- hexagonal HfTaB<sub>4</sub> (#191): r2SCAN meta-GGA DOS at the Fermi level (SOC included) 0.21 per eV per atom, cohesive energy per atom with spin-orbit coupling (SOC) 7.27 eV per atom
- KTl3In2Cl6 (C2/m): r2SCAN+rVV10 volume 31.6 A^3/atom
- hexagonal MgFe<sub>6</sub>Sn<sub>6</sub> (#191): r2SCAN meta-GGA volume-normalized absorption cross section of a small nanosphere in water (400–700 nm) 10 μm²/μm³, volume-normalized absorption cross section of a small nanosphere in water (700–1350 nm) 4.3 μm²/μm³
- triclinic C<sub>20</sub>H<sub>24</sub>BrNO<sub>3</sub> (#1): r2SCAN+rVV10 per-atom electron population of the occupied C(2p) states 2.8, occupied C 2p band center relative to the valence band maximum -4.55 eV, per-atom electron population of the occupied H(1s) states 0.7, occupied H 1s band center relative to the valence band maximum -4.74 eV, per-atom electron population of the occupied O(2p) states 4.5, occupied O 2p band center relative to the valence band maximum -3.73 eV
- monoclinic CmIO<sub>5</sub> (#15): r2SCAN meta-GGA formation enthalpy -1.47 eV per atom
- monoclinic Ga<sub>2</sub>CrMoO<sub>6</sub> (#15): r2SCAN+U elastic constant C<sub>46</sub> 10.0 GPa
- Ba3Ag2S4 (C2/m): r2SCAN+rVV10 n-type DOS effective mass 0.38 mₑ, effective density of states at the conduction band edge at room temperature 5.8e+18 cm⁻³, energy of the next conduction band above the lowest one 0.54 eV, effective hole mass 1.3 mₑ, density-of-states mass m<sub>d</sub>* for holes 2.5 mₑ, N<sub>v</sub> at room temperature 9.8e+19 cm⁻³
- tetragonal Zn<sub>6</sub>InGa<sub>2</sub> (#123): r2SCAN meta-GGA incompressibility 69 GPa
- monoclinic MnGa<sub>2</sub>AlSe<sub>6</sub> (#15): r2SCAN meta-GGA calculated VBM-to-CBM gap of the insulating spin channel 1.19 eV
- rhombohedral Na<sub>6</sub>OBr<sub>4</sub> (#167): r2SCAN meta-GGA V<sub>zz</sub>(Na) -1.85 ×10²¹ V/m², Na-site field-gradient asymmetry parameter 0.37, magnitude of e²qQ/h at the Na site 4.65 MHz, highest NQR transition frequency for Na 2.38 MHz, V<sub>zz</sub>(O) -1.46 ×10²¹ V/m², O-site field-gradient asymmetry parameter 0.00
- Sr2Ni4GeP3 (P-4m2): r2SCAN meta-GGA calculated band-gap energy 0.00 eV
- rhombohedral AcScGa<sub>2</sub>O<sub>6</sub> (#148): r2SCAN meta-GGA m<sub>n</sub>* parallel to the (001) plane 0.40 mₑ, electron mass parallel to the c-axis 0.43 mₑ
- hexagonal Ca<sub>3</sub>CuIn<sub>3</sub>Ge<sub>2</sub> (#189): r2SCAN meta-GGA g(E<sub>F</sub>) 0.20 per eV per atom
- C9H6Br3N (P-1): r2SCAN+rVV10 E<sub>hull</sub> 279 meV atom⁻¹, cohesive energy E<sub>c</sub> 4.84 eV per atom, calculated density 2.53 g/cc
- monoclinic Sr<sub>2</sub>AlSn<sub>3</sub> (#8): r2SCAN meta-GGA mean Bader atomic volume of strontium 21.2 Å^3, mean Bader atomic volume of aluminum 21.8 Å^3, mean Bader atomic volume of tin 37.7 Å^3
- tetragonal KCoTiO<sub>4</sub> (#82): r2SCAN+U calculated band-gap energy 1.48 eV
- monoclinic C<sub>12</sub>H<sub>6</sub>Cl<sub>4</sub> (#15): r2SCAN+rVV10 E(VB) − E(VB−1) 0.00 eV
- Br6 Hg3 Te2 U1 (C2/m): r2SCAN+U local magnetic moment on U 1.94 Bohr magnetons
- Rb2TlMnCl6 (P-1): r2SCAN+U+rVV10 formation enthalpy -1.69 eV per atom
- cubic ZrCo<sub>4</sub>Sn (#216): r2SCAN meta-GGA per-atom electron population of the occupied Zr(4d) states 3.3, occupied Zr 4d band centre relative to E<sub>F</sub> -2.94 eV, per-atom electron population of the occupied Co(3d) states 7.8, occupied Co 3d band centre relative to E<sub>F</sub> -2.66 eV, per-atom electron population of the occupied Sn(5s) states 1.3, occupied Sn 5s band centre relative to E<sub>F</sub> -8.87 eV
- La2MgS4 (I-42d): r2SCAN meta-GGA average La Bader charge 1.91 e, average Mg Bader charge 1.71 e, average S Bader charge -1.38 e
- monoclinic Cs<sub>2</sub>Cr<sub>2</sub>O<sub>7</sub> (#15): r2SCAN meta-GGA hole mass parallel to the c-axis 26 mₑ, hole effective mass along the b axis 36 mₑ
- BaAu2AsSe4 (I222): r2SCAN+rVV10 ρλ along the worst axis 63.3 ×10⁻¹⁶ Ω m²
- trigonal SrRhOsO<sub>6</sub> (#149): r2SCAN meta-GGA Os–O nearest-neighbor distance 1.90 Å, Rh–O nearest-neighbor distance 1.99 Å, Sr–O nearest-neighbor distance 2.54 Å